Compound	Symmetry	Method	Remark	Result
ordered Sn0.5Si1.5GeC	Amm2, orthorhombic	r2SCAN	-	density of states within about 0.2 eV of the Fermi energy 0.194 states/eV per atom
Cu3MnN	P4/mmm, tetragonal	LDA	not the ground state	density of states within about 0.2 eV of the Fermi energy 0.396 states/eV per atom; spin polarization P close to the Fermi level -55.18 %; maximum local spin moment 3.242 μB